A vanadium interstitial defect in zinc-blende Si0.5Ge0.5 (ordered alloy, lowest-energy configuration for each charge state) was studied in HSE (remark: the spin is unsure; a charge isn't stable at this strain; not checked against measurements), where its charge transition level ε(+1/0) relative to the VBM at -2% biaxial strain in the (001) plane, most favorable defect orientation equals 0.870 eV, its charge transition level ε(+1/0) relative to the VBM at +2% biaxial strain in the (001) plane, most favorable defect orientation equals 0.962 eV and its (+1/0) charge transition level above the VBM at +1% strain under uniaxial stress along [110], most favorable defect orientation equals 1.025 eV.

The Zn–B complex (Zn_Si–B_Si) in diamond cubic Si (#227) (most favourable atomic arrangement for each defect charge) was studied in HSE (remark: the spin is unsure; it may have changed its form), where its charge transition level ε(0/-1) relative to the VBM at -2% biaxial strain in the (001) plane, most favorable defect orientation equals 0.255 eV.

Within HSE, the C–C complex (C_i–C_i) in C (#227) (most favourable atomic arrangement for each defect charge) (remark: a charge isn't stable at this strain) is found to have a charge transition level ε(+1/0) relative to the VBM at -2% biaxial strain in the (001) plane, most favorable defect orientation of -0.374 eV and a charge transition level ε(+1/0) relative to the VBM at +2% biaxial strain in the (001) plane, most favorable defect orientation of -0.372 eV.

The vacancy–O complex (v_Ga–O_P) in 3C-GaP (most favourable atomic arrangement for each defect charge) was studied in HSE (remark: it may have changed its form; not checked against measurements), where its charge transition level ε(-1/-2) relative to the VBM at -2% biaxial strain in the (001) plane, most favorable defect orientation equals 0.824 eV.